Relaxed structures from a DFT study of Ge on Si's site at the Si core of the Frank partial of vacancy type in SiC (P63mc)

They can include metastable forms and reference structures, such as a clean host or a free molecule. Learned potentials proposed many of the starting structures, and made any amorphous part.

The defect in the dipole's cell (C360GeSi359, charge -2), relaxed in r2SCAN:
720
Lattice="15.9459 -19.0004 0.0069 16.0182 19.0004 0.1043 0 0 12.3107" pbc="T T T"
C 15.937 -9.071 0.031
Si 19.474 -8.432 0.046
C 14.196 -6.485 0.046
C 21.252 -8.998 0.051
Si 24.797 -8.039 0.068
C 19.48 -6.547 0.063
Si 15.983 -5.927 0.06
Si 21.236 -5.861 0.068
C 16.029 -4.058 0.088
C 21.248 -4.001 0.081
C 10.708 -3.707 0.062
Si 17.795 -3.434 0.089
Si 12.549 -3.335 0.092
Si 22.987 -3.306 0.072
C 17.868 -1.564 0.112
Si 16.132 -0.933 0.13
Si 21.351 -0.899 0.102
C 16.111 0.931 0.149
C 21.239 0.919 0.14
Si 19.527 1.543 0.131
C 8.986 2.864 0.116
C 14.29 3.411 0.143
C 19.489 3.419 0.115
Si 10.732 3.746 0.145
Si 21.258 3.967 0.105
Si 16.033 4.055 0.127
C 10.688 5.605 0.11
Si 7.118 5.747 0.065
C 21.279 5.841 0.093
C 16.01 5.93 0.107
Si 12.459 6.376 0.11
Si 17.775 6.566 0.099
C 7.128 7.653 0.065
C 12.469 8.254 0.093
C 17.77 8.461 0.085
Si 10.661 8.684 0.086
Si 15.994 9.076 0.087
C 10.663 10.564 0.07
C 12.688 -1.51 0.167
Si 10.979 -0.869 0.222
Si 14.383 1.55 0.179
C 11.038 0.919 0.279
Si 9.22 1.023 0.39
Si 6.353 0.229 1.226
C 7.998 -3.319 1.408
Si 4.457 -2.307 1.427
C 4.493 -0.358 1.355
C 16.788 -16.752 1.488
C 18.621 -14.2 1.527
C 13.241 -14.03 1.52
Si 15.034 -13.485 1.526
C 15.047 -11.565 1.549
C 9.734 -11.096 1.529
Si 13.288 -10.819 1.544
C 7.946 -8.388 1.508
Si 11.515 -8.146 1.543
C 6.166 -5.676 1.482
Si 7.97 -5.227 1.466
C 2.631 -2.903 1.459
Si 0.789 0.323 1.451
C 6.349 2.285 1.482
Si 2.664 2.877 1.48
Si 20.407 -13.518 1.551
C 20.403 -11.589 1.576
Si 18.61 -10.994 1.564
C 18.599 -9.096 1.58
C 13.268 -8.926 1.558
C 23.924 -8.749 1.605
Si 16.831 -8.454 1.576
Si 22.118 -8.304 1.595
C 16.843 -6.566 1.597
C 22.115 -6.44 1.606
C 11.52 -6.263 1.557
Si 18.611 -5.933 1.604
Si 13.34 -5.83 1.587
Si 23.862 -5.705 1.608
C 18.643 -4.064 1.624
C 13.396 -3.981 1.626
C 23.829 -3.892 1.614
Si 15.183 -3.416 1.632
Si 20.396 -3.399 1.623
Si 9.817 -3.011 1.604
Si 25.47 -2.961 1.615
C 29.143 -2.955 1.649
C 20.485 -1.545 1.64
Si 24.218 -1.066 1.603
C 30.902 -0.305 1.579
C 25.291 0.469 1.567
Si 27.186 0.551 1.594
C 27.375 2.537 1.609
Si 29.189 3.031 1.607
Si 8.037 3.307 1.629
C 22.098 3.35 1.644
Si 23.885 3.784 1.613
C 8.03 5.218 1.616
C 23.937 5.644 1.617
C 18.642 5.929 1.639
Si 25.756 6 1.624
Si 9.778 6.098 1.641
Si 15.128 6.535 1.644
Si 20.423 6.495 1.631
C 9.798 7.981 1.627
Si 7.983 8.376 1.607
C 15.124 8.422 1.629
C 20.42 8.385 1.62
Si 23.995 8.717 1.62
Si 13.331 8.942 1.628
Si 18.659 9.071 1.621
C 13.32 10.841 1.614
C 18.644 10.973 1.609
Si 11.511 11.304 1.609
Si 22.204 11.41 1.606
Si 16.86 11.63 1.609
C 11.497 13.216 1.603
C 16.844 13.553 1.596
Si 13.222 14.085 1.606
Si 18.64 14.171 1.586
Si 14.981 16.754 1.59
C 15.273 -1.553 1.669
Si 13.549 -0.914 1.702
Si 18.731 -0.932 1.651
C 13.56 0.927 1.73
C 18.672 0.928 1.67
Si 22.193 1.481 1.687
Si 16.95 1.56 1.682
C 11.676 3.322 1.694
C 16.891 3.439 1.666
Si 13.409 3.99 1.679
Si 18.646 4.048 1.653
C 13.371 5.841 1.652
C 9.948 -1.179 1.791
Si 11.824 1.507 1.791
C 8.761 -0.07 2.039
C 7.281 -0.562 2.609
Si 7.18 -2.512 2.903
Si 3.565 0.304 2.93
C 14.048 -16.689 3.036
Si 15.873 -16.098 3.034
Si 8.848 -7.852 3.047
C 8.833 -5.95 3.023
Si 5.314 -4.951 3.014
C 5.347 -3.005 2.976
C 1.723 -0.325 2.976
C 3.589 2.237 3.009
Si 5.404 2.908 3.03
C 15.919 -14.17 3.06
Si 17.714 -13.555 3.07
Si 12.384 -13.295 3.063
C 17.72 -11.636 3.097
C 12.389 -11.378 3.079
Si 15.945 -10.967 3.092
Si 21.266 -10.884 3.123
Si 10.638 -10.57 3.071
C 15.937 -9.071 3.109
C 21.253 -8.998 3.129
C 10.602 -8.675 3.076
Si 14.179 -8.363 3.102
Si 19.474 -8.432 3.124
Si 24.799 -8.036 3.145
C 14.196 -6.486 3.124
C 19.48 -6.547 3.141
C 24.8 -6.169 3.145
Si 15.982 -5.927 3.138
Si 21.235 -5.861 3.146
Si 10.661 -5.572 3.095
Si 26.519 -5.254 3.147
C 10.708 -3.707 3.139
C 26.49 -3.331 3.145
Si 28.162 -2.327 3.149
C 23.149 -1.42 3.149
C 28.082 -0.268 3.125
Si 29.961 0.354 3.124
Si 24.452 1.263 3.096
C 24.712 3.103 3.146
C 5.385 4.871 3.082
Si 7.118 5.747 3.143
C 7.128 7.653 3.143
C 10.664 10.563 3.149
C 21.305 10.843 3.147
Si 19.541 11.582 3.145
C 14.153 13.487 3.144
C 19.53 13.504 3.128
Si 15.931 14.186 3.135
C 15.914 16.115 3.125
Si 17.731 16.749 3.104
C 16.029 -4.058 3.166
C 21.247 -4.001 3.16
Si 17.795 -3.434 3.167
Si 12.549 -3.335 3.169
Si 22.985 -3.306 3.152
C 17.868 -1.564 3.19
C 12.688 -1.51 3.244
Si 16.132 -0.933 3.207
Si 21.35 -0.899 3.18
C 16.111 0.931 3.226
C 21.239 0.919 3.217
Si 19.527 1.543 3.209
C 8.986 2.864 3.193
Si 26.542 3.325 3.151
C 14.29 3.411 3.221
C 19.489 3.419 3.192
Si 10.732 3.746 3.222
Si 21.258 3.967 3.183
Si 16.033 4.055 3.204
C 26.609 5.256 3.162
C 10.688 5.605 3.188
C 21.279 5.841 3.171
C 16.01 5.93 3.185
Si 23.079 6.317 3.159
Si 12.459 6.376 3.187
Si 17.776 6.565 3.177
C 23.079 8.2 3.158
C 12.469 8.253 3.171
C 17.77 8.461 3.163
Si 10.661 8.684 3.164
Si 21.324 8.947 3.157
Si 15.995 9.075 3.164
C 15.977 10.978 3.151
Si 14.177 11.551 3.152
Si 10.979 -0.869 3.299
Si 14.383 1.55 3.257
C 11.038 0.919 3.356
Si 9.22 1.023 3.467
Si 6.353 0.229 4.303
C 4.493 -0.358 4.433
Si 7.971 -5.227 4.544
C 7.998 -3.319 4.486
C 2.633 -2.903 4.538
Si 4.458 -2.307 4.505
Si 0.788 0.322 4.529
C 16.787 -16.753 4.566
C 18.621 -14.2 4.605
C 13.24 -14.033 4.598
Si 15.033 -13.487 4.604
Si 20.407 -13.518 4.628
C 15.046 -11.567 4.626
C 9.734 -11.096 4.607
Si 18.609 -10.995 4.642
Si 13.288 -10.82 4.622
C 13.268 -8.926 4.635
C 7.946 -8.388 4.586
Si 11.515 -8.146 4.621
C 11.52 -6.263 4.635
C 6.166 -5.676 4.56
C 25.291 0.466 4.644
C 6.349 2.285 4.559
Si 2.664 2.877 4.558
C 20.403 -11.589 4.653
C 18.599 -9.096 4.658
C 23.925 -8.748 4.682
Si 16.831 -8.454 4.654
Si 22.119 -8.303 4.673
C 16.843 -6.566 4.674
C 22.117 -6.438 4.683
Si 18.61 -5.933 4.682
Si 13.34 -5.83 4.665
Si 23.865 -5.703 4.684
C 18.643 -4.064 4.702
C 13.396 -3.981 4.704
C 23.841 -3.889 4.688
Si 15.182 -3.416 4.71
Si 20.396 -3.399 4.702
Si 9.817 -3.011 4.682
Si 25.486 -2.954 4.686
C 29.114 -2.935 4.683
C 15.273 -1.553 4.747
C 20.484 -1.545 4.718
Si 24.218 -1.067 4.68
Si 18.731 -0.932 4.729
C 30.903 -0.306 4.658
Si 27.188 0.527 4.664
C 18.672 0.928 4.748
C 27.376 2.526 4.683
Si 29.187 3.026 4.684
Si 8.037 3.307 4.707
C 22.098 3.35 4.722
C 16.891 3.439 4.744
Si 23.885 3.783 4.691
Si 18.646 4.048 4.731
C 8.03 5.218 4.694
C 23.937 5.644 4.695
C 13.371 5.841 4.729
C 18.642 5.929 4.717
Si 25.756 5.999 4.702
Si 9.778 6.098 4.719
Si 15.128 6.535 4.722
Si 20.423 6.495 4.709
C 9.798 7.981 4.704
Si 7.983 8.376 4.684
C 15.124 8.422 4.706
C 20.42 8.385 4.698
Si 23.995 8.717 4.697
Si 13.33 8.942 4.706
Si 18.659 9.07 4.699
C 13.319 10.84 4.692
C 18.644 10.972 4.687
Si 11.51 11.305 4.686
Si 22.204 11.41 4.684
Si 16.861 11.63 4.687
C 11.496 13.217 4.68
C 16.845 13.553 4.674
Si 13.217 14.091 4.679
Si 18.641 14.171 4.665
Si 14.973 16.756 4.661
Si 13.549 -0.914 4.78
C 13.56 0.927 4.808
Si 22.194 1.481 4.765
Si 16.95 1.561 4.76
C 11.676 3.322 4.772
Si 13.409 3.99 4.757
C 9.948 -1.179 4.869
Si 11.824 1.507 4.869
C 8.762 -0.07 5.117
C 7.282 -0.562 5.687
Si 7.181 -2.512 5.98
Si 3.565 0.304 6.008
C 14.048 -16.69 6.113
Si 15.873 -16.099 6.112
C 15.918 -14.171 6.138
Si 17.714 -13.556 6.148
Si 12.384 -13.296 6.14
Si 10.638 -10.57 6.148
Si 8.848 -7.852 6.124
C 8.833 -5.95 6.101
Si 5.314 -4.951 6.092
C 5.348 -3.005 6.053
C 1.723 -0.326 6.054
C 3.588 2.237 6.087
Si 5.404 2.907 6.108
C 17.72 -11.636 6.174
C 12.389 -11.379 6.157
Si 15.944 -10.968 6.17
Si 21.266 -10.884 6.2
C 15.937 -9.072 6.187
C 21.253 -8.997 6.207
C 10.602 -8.675 6.154
Si 14.179 -8.364 6.18
Si 19.474 -8.432 6.202
Si 24.799 -8.035 6.223
C 14.196 -6.486 6.201
C 19.48 -6.547 6.219
C 24.8 -6.168 6.223
Si 15.982 -5.927 6.216
Si 21.237 -5.86 6.223
Si 10.661 -5.572 6.173
Si 26.519 -5.253 6.225
C 16.028 -4.058 6.244
C 21.25 -4 6.236
C 10.708 -3.707 6.217
Si 17.794 -3.434 6.244
Si 12.549 -3.335 6.247
Si 22.99 -3.306 6.227
C 26.49 -3.329 6.224
Si 28.159 -2.325 6.215
C 23.15 -1.42 6.226
C 28.081 -0.27 6.204
Si 29.961 0.353 6.201
Si 24.454 1.261 6.173
C 24.712 3.101 6.223
Si 26.543 3.32 6.226
C 5.385 4.871 6.16
C 26.609 5.253 6.239
Si 7.118 5.747 6.221
C 21.279 5.841 6.248
Si 23.079 6.318 6.236
C 7.128 7.653 6.22
C 23.079 8.2 6.235
C 12.469 8.253 6.248
C 17.77 8.461 6.24
Si 10.661 8.684 6.241
Si 21.324 8.947 6.235
Si 15.994 9.076 6.242
C 10.664 10.564 6.226
C 21.306 10.843 6.225
C 15.976 10.979 6.228
Si 14.176 11.553 6.227
Si 19.541 11.581 6.223
C 14.15 13.492 6.217
C 19.531 13.504 6.206
Si 15.93 14.187 6.211
C 15.908 16.115 6.198
Si 17.729 16.749 6.18
C 17.867 -1.564 6.267
C 12.688 -1.51 6.322
Si 16.132 -0.933 6.285
Si 21.351 -0.899 6.257
C 16.111 0.931 6.304
C 21.24 0.919 6.295
Si 19.527 1.543 6.287
Si 14.383 1.55 6.335
C 8.986 2.864 6.271
C 14.29 3.411 6.299
C 19.489 3.419 6.27
Si 10.732 3.746 6.3
Si 21.258 3.967 6.26
Si 16.033 4.055 6.282
C 10.688 5.605 6.265
C 16.01 5.93 6.263
Si 12.459 6.375 6.265
Si 17.775 6.566 6.254
Si 10.979 -0.869 6.377
C 11.038 0.919 6.434
Si 9.22 1.023 6.545
Si 6.353 0.229 7.381
C 4.493 -0.358 7.511
C 16.787 -16.753 7.643
C 6.166 -5.676 7.638
Si 7.971 -5.227 7.622
C 7.998 -3.319 7.564
C 2.633 -2.904 7.613
Si 4.458 -2.307 7.582
Si 0.788 0.322 7.606
C 6.349 2.285 7.637
Si 2.664 2.877 7.635
C 18.621 -14.2 7.682
C 13.24 -14.033 7.675
Si 15.033 -13.487 7.681
Si 20.407 -13.518 7.706
C 15.046 -11.567 7.704
C 20.403 -11.589 7.731
C 9.734 -11.096 7.684
Si 18.609 -10.995 7.719
Si 13.288 -10.82 7.699
C 18.599 -9.096 7.735
C 13.268 -8.926 7.713
Si 16.831 -8.454 7.731
C 7.946 -8.388 7.663
Si 11.515 -8.146 7.698
C 11.52 -6.263 7.712
Si 13.34 -5.83 7.742
C 29.114 -2.936 7.746
C 30.903 -0.306 7.735
C 25.291 0.466 7.722
Si 27.188 0.527 7.742
Si 18.641 14.171 7.741
Si 14.973 16.756 7.736
C 23.925 -8.748 7.76
Si 22.119 -8.303 7.75
C 16.843 -6.566 7.752
C 22.117 -6.438 7.761
Si 18.61 -5.933 7.759
Si 23.865 -5.703 7.762
C 18.643 -4.064 7.779
C 13.396 -3.981 7.782
C 23.841 -3.889 7.765
Si 15.182 -3.416 7.787
Si 20.396 -3.399 7.777
Si 9.817 -3.011 7.76
Si 25.486 -2.954 7.764
C 15.273 -1.553 7.825
C 20.484 -1.545 7.795
Si 24.218 -1.067 7.757
Si 18.731 -0.932 7.806
C 18.672 0.928 7.826
Si 22.194 1.481 7.843
Si 16.95 1.561 7.838
C 27.376 2.526 7.761
Si 29.187 3.026 7.761
Si 8.037 3.307 7.785
C 11.676 3.322 7.849
C 22.098 3.35 7.799
C 16.891 3.439 7.821
Si 23.885 3.783 7.768
Si 13.409 3.99 7.835
Si 18.646 4.048 7.809
C 8.03 5.218 7.772
C 23.937 5.644 7.772
C 13.371 5.841 7.807
C 18.642 5.929 7.794
Si 25.756 5.999 7.778
Si 9.778 6.098 7.797
Si 15.128 6.535 7.8
Si 20.423 6.495 7.786
C 9.798 7.981 7.782
Si 7.983 8.376 7.761
C 15.124 8.422 7.784
C 20.42 8.385 7.776
Si 23.995 8.717 7.775
Si 13.33 8.942 7.783
Si 18.659 9.071 7.777
C 13.319 10.84 7.768
C 18.644 10.972 7.764
Si 11.51 11.305 7.764
Si 22.204 11.41 7.762
Si 16.861 11.63 7.764
C 11.496 13.217 7.757
C 16.845 13.553 7.75
Si 13.217 14.091 7.753
C 9.948 -1.179 7.946
Si 13.549 -0.914 7.858
C 13.56 0.927 7.886
Si 11.824 1.507 7.946
C 8.762 -0.07 8.194
C 7.281 -0.562 8.765
C 5.347 -3.005 9.131
Si 7.18 -2.512 9.058
C 1.723 -0.325 9.131
Si 3.565 0.304 9.085
C 14.048 -16.689 9.191
Si 15.873 -16.098 9.189
C 15.919 -14.17 9.215
Si 17.714 -13.555 9.225
Si 12.384 -13.295 9.217
C 12.389 -11.378 9.234
Si 15.945 -10.967 9.247
Si 10.638 -10.57 9.225
C 10.602 -8.675 9.232
Si 8.848 -7.852 9.202
C 8.833 -5.95 9.179
Si 5.314 -4.951 9.169
Si 24.453 1.263 9.249
C 3.589 2.237 9.164
Si 5.404 2.908 9.185
C 5.385 4.871 9.237
C 17.72 -11.636 9.252
Si 21.266 -10.884 9.277
C 15.937 -9.071 9.264
C 21.253 -8.998 9.284
Si 14.179 -8.363 9.258
Si 19.474 -8.432 9.279
Si 24.799 -8.036 9.301
C 14.196 -6.486 9.279
C 19.48 -6.547 9.296
C 24.8 -6.169 9.301
Si 15.982 -5.927 9.293
Si 21.235 -5.861 9.3
Si 10.661 -5.572 9.251
Si 26.519 -5.254 9.303
C 16.029 -4.058 9.321
C 21.247 -4.001 9.312
C 10.708 -3.707 9.295
Si 17.795 -3.434 9.322
Si 12.549 -3.335 9.325
Si 22.985 -3.306 9.302
C 26.49 -3.331 9.302
Si 28.162 -2.328 9.281
C 17.868 -1.564 9.345
C 23.149 -1.42 9.302
Si 21.35 -0.899 9.335
C 28.082 -0.268 9.283
Si 29.961 0.354 9.279
C 8.986 2.864 9.349
C 24.712 3.103 9.3
Si 26.542 3.326 9.301
C 19.489 3.419 9.348
Si 21.258 3.967 9.338
C 26.609 5.257 9.315
C 10.688 5.605 9.343
Si 7.118 5.747 9.298
C 21.279 5.841 9.326
C 16.01 5.93 9.34
Si 23.079 6.317 9.314
Si 12.459 6.376 9.343
Si 17.776 6.565 9.332
C 7.128 7.653 9.298
C 23.079 8.2 9.313
C 12.469 8.253 9.326
C 17.77 8.461 9.318
Si 10.661 8.684 9.319
Si 21.324 8.947 9.313
Si 15.995 9.075 9.32
C 10.664 10.564 9.303
C 21.305 10.843 9.302
C 15.977 10.978 9.306
Si 14.177 11.551 9.303
Si 19.541 11.582 9.3
C 14.153 13.487 9.29
C 19.53 13.504 9.283
Si 15.931 14.186 9.287
C 15.914 16.115 9.271
Si 17.731 16.749 9.255
C 12.688 -1.51 9.4
Si 16.132 -0.933 9.363
C 16.111 0.931 9.382
C 21.239 0.919 9.373
Si 19.527 1.543 9.364
Si 14.383 1.55 9.412
C 14.29 3.411 9.376
Si 10.732 3.746 9.378
Si 16.033 4.055 9.36
Si 10.979 -0.869 9.455
C 11.038 0.919 9.512
Si 9.22 1.023 9.623
Si 6.353 0.229 10.459
C 7.998 -3.319 10.641
C 4.493 -0.358 10.588
C 16.788 -16.752 10.721
C 7.946 -8.388 10.741
C 6.166 -5.676 10.715
Si 7.97 -5.227 10.699
C 2.631 -2.903 10.692
Si 4.457 -2.307 10.66
Si 0.789 0.323 10.684
C 6.349 2.285 10.715
Si 2.664 2.877 10.713
C 18.621 -14.2 10.76
C 13.241 -14.029 10.752
Si 15.034 -13.485 10.759
Si 20.407 -13.518 10.783
C 15.047 -11.565 10.781
C 20.403 -11.589 10.808
C 9.734 -11.096 10.762
Si 18.61 -10.994 10.797
Si 13.288 -10.819 10.777
C 18.599 -9.096 10.812
C 13.268 -8.926 10.79
C 23.924 -8.749 10.837
Si 16.831 -8.454 10.809
Si 22.118 -8.304 10.828
Si 11.515 -8.146 10.776
C 16.843 -6.566 10.829
C 22.115 -6.44 10.838
C 11.52 -6.263 10.79
Si 18.611 -5.933 10.837
Si 13.34 -5.83 10.82
Si 23.862 -5.705 10.839
C 23.829 -3.892 10.838
Si 9.817 -3.011 10.837
Si 25.47 -2.962 10.835
C 29.143 -2.956 10.781
Si 24.219 -1.066 10.834
C 30.903 -0.305 10.813
C 25.292 0.469 10.799
Si 27.186 0.552 10.812
C 27.376 2.538 10.834
Si 29.189 3.032 10.838
Si 23.885 3.784 10.846
C 8.03 5.218 10.849
C 23.937 5.644 10.85
Si 7.983 8.376 10.839
C 13.32 10.841 10.846
C 18.644 10.973 10.842
Si 11.511 11.304 10.841
Si 22.204 11.41 10.839
Si 16.86 11.63 10.842
C 11.497 13.216 10.834
C 16.844 13.553 10.828
Si 13.222 14.085 10.825
Si 18.64 14.171 10.819
Si 14.982 16.754 10.807
C 18.643 -4.064 10.857
C 13.396 -3.981 10.859
Si 15.183 -3.416 10.865
Si 20.396 -3.399 10.855
C 15.273 -1.553 10.902
C 20.485 -1.545 10.873
Si 13.549 -0.914 10.935
Si 18.731 -0.932 10.884
C 18.673 0.928 10.903
Si 22.194 1.481 10.92
Si 16.95 1.56 10.915
Si 8.037 3.307 10.862
C 11.676 3.322 10.927
C 16.891 3.439 10.899
C 22.098 3.35 10.877
Si 13.409 3.99 10.912
Si 18.646 4.048 10.887
C 13.371 5.841 10.885
C 18.642 5.929 10.872
Si 25.756 6 10.856
Si 9.778 6.098 10.874
Si 15.128 6.535 10.877
Si 20.423 6.495 10.864
C 9.798 7.981 10.86
C 15.124 8.422 10.862
C 20.42 8.385 10.853
Si 23.995 8.717 10.853
Si 13.331 8.942 10.861
Si 18.659 9.071 10.854
C 9.948 -1.179 11.024
C 13.56 0.927 10.963
Si 11.824 1.507 11.024
C 8.761 -0.07 11.272
C 7.281 -0.562 11.842
Si 7.18 -2.512 12.136
Si 5.313 -4.951 12.247
C 5.347 -3.005 12.209
C 1.723 -0.325 12.209
Si 3.565 0.304 12.163
C 3.589 2.237 12.242
C 14.054 -16.678 12.269
Si 15.877 -16.093 12.267
C 15.921 -14.167 12.293
Si 17.715 -13.554 12.303
Si 12.385 -13.294 12.295
C 17.721 -11.635 12.33
C 12.389 -11.377 12.312
Si 15.945 -10.967 12.325
Si 10.638 -10.57 12.303
C 10.602 -8.675 12.309
Si 14.179 -8.363 12.335
Si 8.848 -7.852 12.28
C 8.833 -5.95 12.256
Si 10.661 -5.572 12.328
Si 24.454 1.263 12.328
Si 5.404 2.908 12.263
C 5.385 4.871 12.315
Si 17.728 16.75 12.335
Si 21.266 -10.884 12.355
C 24.795 -6.174 12.379
Si 26.512 -5.268 12.38
C 26.429 -3.365 12.379
Ge 28.147 -2.296 12.37
C 23.151 -1.42 12.381
C 28.087 -0.181 12.359
Si 29.97 0.373 12.357
C 24.712 3.103 12.378
Si 26.542 3.326 12.381
C 26.609 5.257 12.394
Si 23.08 6.318 12.391
C 23.079 8.2 12.391
Si 21.324 8.947 12.39
C 21.305 10.843 12.38
C 15.976 10.98 12.384
Si 14.176 11.553 12.383
Si 19.54 11.582 12.378
C 14.149 13.493 12.372
C 19.53 13.504 12.361
Si 15.929 14.187 12.366
C 15.907 16.116 12.353
